r²SCAN+rVV10 gives KNaMgCl4 [P2_1/m] an electron effective mass in a direction tilted 3 degrees from the c axis of 0.43 m_0, a me* (3° from a*) of 0.44 m_0 and an electron effective mass along b of 0.45 m_0.
r²SCAN+rVV10 predicts that Cs2Au2TiTe4 [C222] has an electron mass parallel to the a-axis of 0.54 m_0, an electron effective mass along the c axis of 0.82 m_0 and an electron effective mass along b of 1.1 m_0.